r²SCAN gives cubic intermetallic ZnAl3 (Pm-3m) a K_0 of 89 GPa.